First-principles data

formula	space group	case	functional	result	measured
cubic SrTiO3	-	-3% biaxial strain in the (001) plane	LAK	theoretical minimum vertical band gap 2.825 eV	unstrained SrTiO3 (cubic perovskite, Pm-3m): smallest direct gap 3.75 eV
ScCdInO4	R3m, #160	-3% biaxial strain in the (11-20) plane, other dimensions held	PET-OMAD-S (machine-learned potential)	strain energy Es 25.34 meV atom⁻¹; mean in-plane stress σ∥ (positive = tensile) -10.52 GPa	-